A surface Hf atom (bonded to 4 O and 2 F, and to F of the adsorbate; 1.0 Å below the adsorbate-free surface's top heavy atom) beside intact adsorbed ClF3 on fluorinated monoclinic HfO₂(001) with 7.6 × 10¹⁴ bridging F atoms/cm² (at a coverage of 0.95/nm²) was studied in PBEsol ΔSCF on r²SCAN+rVV10 geometries (remark: its lab check passed, but had no case like this; one of several forms of this termination; the surface is metastable, as it has a lower form; its calibration, in a metal, may not carry over; at best metastable, as a reacted form is lower; less sure for a transition metal in a compound), where its BE(Hf 4f7/2) relative to E_vac of the surface prior to adsorption (single-line experimental calibration) equals 22.36 eV.
Within PBEsol ΔSCF on r²SCAN+rVV10 geometries, a Hf atom (in a molecule with no bond to the surface; bonded to 4 N) of intact adsorbed Hf(NEtMe)4 on low-cristobalite SiO₂ (101) facet carrying trimethylsilyloxy groups at 2.4/nm² and OH at 2.4/nm² (at a coverage of 0.61/nm²) (remark: its lab check passed, but had no case like this; one of several forms of this termination; its calibration, in a metal, may not carry over; less sure for a transition metal in a compound) is found to have a BE(Hf 4f7/2) relative to E_vac of the surface prior to adsorption (single-line experimental calibration) of 19.23 eV.
Within HSE06 ΔSCF on r²SCAN+rVV10 geometries, a Hf atom (in C16H41HfN4; bonded to 4 N, and to O of the surface) of reacted Hf(NEt2)4 (turned into C16H41HfN4 (with H from the slab, on O)) on a-Al₂O₃ with OH coverage of 7.2 nm⁻² (at a coverage of 0.45/nm²) (remark: its lab check passed, but had no case like this; one small patch, and a learned potential made the glass; the surface is metastable, as it has a lower form; its calibration, in a metal, may not carry over; other products may be lower; less sure for a transition metal in a compound) is found to have a BE(Hf 4f7/2) relative to E_vac of the surface prior to adsorption (single-line experimental calibration) of 20.03 eV.
Within HSE06 ΔSCF on r²SCAN+rVV10 geometries, a Hf atom (bonded to 4 Cl, and to F of the surface) of intact adsorbed HfCl4 on β-Si₃N₄ (0001) covered by 6.0 F and 6.0 NH per square nanometre (at a coverage of 0.67/nm²) (remark: its lab check passed, but had no case like this; its calibration, in a metal, may not carry over; less sure for a transition metal in a compound) is found to have a BE(Hf 4f7/2) relative to E_vac of the surface prior to adsorption (single-line experimental calibration) of 23.16 eV.
Within r²SCAN ΔSCF on r²SCAN+rVV10 geometries, a Hf atom (bonded to 4 N, and to 2 Al of the surface) of intact adsorbed Hf(NEtMe)4 on clean Al(111) surface (at a coverage of 0.69/nm²) (remark: its lab check passed, but had no case like this; its calibration, in a metal, may not carry over; less sure for a transition metal in a compound) is found to have a Hf 4f7/2 core-level binding energy (CLBE, Fermi-level reference, aligned to one measured peak) of 15.92 eV.
Within r²SCAN ΔSCF on r²SCAN+rVV10 geometries, a Hf atom (bonded to 4 Cl, and to 2 O of the surface) of intact adsorbed HfCl4 on bare (010) face of beta-Ga₂O₃ (at a coverage of 0.73/nm²) (remark: its lab check passed, but had no case like this; the surface is metastable, as it has a lower form; its calibration, in a metal, may not carry over; at best metastable, as a reacted form is lower; a bond of the surface opens; less sure for a transition metal in a compound) is found to have a BE(Hf 4f7/2) relative to E_vac of the surface prior to adsorption (single-line experimental calibration) of 23.08 eV.
Within r²SCAN ΔSCF on r²SCAN+rVV10 geometries, a Hf atom (in C6H16HfN2; bonded to 2 N, and to 3 O of the surface) of the adsorbed product of the step O-H* + O-Hf(NEtMe)3* → (O)2Hf(NEtMe)2* + HNEtMe (earlier: Hf(NEtMe)4 binds at O-H and loses NEtMe as HNEtMe) on a-Ta₂O₅ with OH coverage of 4.7 nm⁻² (at a coverage of 0.79/nm²) (remark: its lab check passed, but had no case like this; one small patch, and a learned potential made the glass; the surface is metastable, as it has a lower form; its calibration, in a metal, may not carry over; the product may have lower forms; less sure for a transition metal in a compound) is found to have a BE(Hf 4f7/2) relative to E_vac of the surface prior to adsorption (single-line experimental calibration) of 20.41 eV.